r²SCAN gives CoMgY2 (No. 123) a Drude plasma energy ħΩ_p of 3.34 eV, a root-mean-square Fermi velocity of 5.41 ×10⁵ m/s, an electrical resistivity times electron MFP of 25.8 ×10⁻¹⁶ Ω m², a ħω_p,min of 2.64 eV, a largest intraband plasma frequency of 3.64 eV and a ρ_0λ along the best axis of 21.5 ×10⁻¹⁶ Ω m².
r2SCAN+rVV10 gives SeTe (No. 87) a hyperbolic bandwidth of 0.00 eV and a mean imaginary part of the interband dielectric function from 800 to 2500 nm of 33.
HSE predicts that InNi2O4 (No. 227) has a calculated energy gap for one spin direction of 3.83 eV.
r²SCAN gives Rh2SiZn (No. 123) a ⟨V_Bader⟩(Rh) of 15.9 Å3, a ⟨V_Bader⟩(Zn) of 11.2 Å3 and a ⟨V_Bader⟩(Si) of 8.8 Å3.
r2SCAN+U gives MoNaO6Sr3 (No. 15) a ⟨V_Bader⟩(Na) of 8.0 Å3, a ⟨V_Bader⟩(Sr) of 16.7 Å3, a ⟨V_Bader⟩(Mo) of 9.2 Å3 and a ⟨V_Bader⟩(O) of 15.0 Å3.
r²SCAN predicts that B5Ca2Fe3 (No. 5) has a shortest B–B bond length of 1.63 angstrom, a shortest Fe–B distance of 1.84 angstrom and a shortest Ca–B distance of 2.56 angstrom.
r²SCAN predicts that Al7La3Rh4 (No. 12) has a mean atomic volume of 19.1 Å³ per atom.
r²SCAN predicts that Ir2Ni6V (No. 12) has a formation energy of -0.14 eV/atom.
r²SCAN predicts that Sc4BiAsSe2 (P2/m) has a mean atomic volume of 22.1 Å³ per atom.
r²SCAN gives Ag4Te2S (C2/m) an optical absorption per unit volume of a small spherical particle in water between 400 and 700 nm of 11 μm²/μm³ and an optical absorption per unit volume of a small spherical particle in water between 700 and 1350 nm of 3.6 μm²/μm³.
r²SCAN gives BFe4Hf (No. 191) a Drude plasma energy ħΩ_p of 3.69 eV, a root-mean-square Fermi velocity of 3.58 ×10⁵ m/s, an electrical resistivity times electron MFP of 14.5 ×10⁻¹⁶ Ω m², a ħω_p,min of 3.40 eV, a largest intraband plasma frequency of 4.20 eV and a ρ_0λ along the best axis of 14.2 ×10⁻¹⁶ Ω m².
r²SCAN predicts that PtRhW (No. 44) has a number of electrons in occupied 5d states per W atom of 4.8, an occupied W 5d band centre relative to E_F of -3.20 eV, a number of electrons in occupied 4d states per Rh atom of 8.2, an occupied Rh 4d band centre relative to E_F of -2.92 eV, a number of electrons in occupied 5d states per Pt atom of 8.8 and an occupied Pt 5d band centre relative to E_F of -4.17 eV.